Calculated properties

SnGeSi in P3m1; WC; DOS near EF (about ±0.4 eV) 0.100 states/eV per atom
W2TaN3 in P-6m2; DFT (PBEsol); DOS near EF (about ±0.4 eV) 0.383 states/eV per atom